When HfTiCN [R-3m] is calculated with DFT (PBEsol), the formation energy from the elements is -1.43 eV atom⁻¹.
When Y3C [Immm] is calculated with rev-vdW-DF2, the average volume per atom is 25.0 Å³/atom.
We ran r²SCAN+U+rVV10 on Al2Mo3O12 [Ia-3d] (remark: with most of the surface rearranged) and found that its Wulff shape flatness is 1 and its elongation ratio of the Wulff shape is 1.
When Ti6ON5 (131) [C2/m] is calculated with r2SCAN meta-GGA, the F adsorption energy (r2SCAN) is -2.16 eV.
We ran r²SCAN+rVV10 on CsSc13In12Hf5Se36 [P-1] and found that its mass density is 5.36 g/cm^3, its decomposition energy (negative if stable) is 36 meV per atom and its E_coh is 4.69 eV atom⁻¹.
We ran r²SCAN+rVV10 on Ni2Pd4AgAu3 [C2/m] and found that its mass density is 13.81 g/cm^3, its decomposition energy (negative if stable) is 36 meV per atom, its E_coh is 4.27 eV atom⁻¹ and its density of states at the Fermi energy is 0.47 per eV per atom.
When Ag2HgGeSe4 [I-4] is calculated with HSE06 hybrid DFT, the calculated lowest direct bandgap is 0.81 eV and the calculated energy gap including spin-orbit interaction is 0.71 eV.
We ran r2SCAN meta-GGA on Li3Ti3Ta5Ir8Si8 [Pmm2] and found that its mass density is 11.26 g/cm^3, its decomposition energy (negative if stable) is 27 meV per atom and its E_coh is 6.53 eV atom⁻¹.